Calculated properties

- LuCuIn intermetallic (P-62m, no. 189), element: H: r2SCAN mean binding energy of the H that fills it 0.62 eV
- CaNi4B (P6/mmm), element: H: r2SCAN mean binding energy of the H that fills it 0.50 eV
- thorium rhodium silicide ThRhSi (I41md, no. 109), element: H: r2SCAN mean binding energy of the H that fills it 0.39 eV
- gadolinium magnesium germanide Gd2MgGe2 (P4/mbm, no. 127), element: H: r2SCAN mean binding energy of the H that fills it 0.50 eV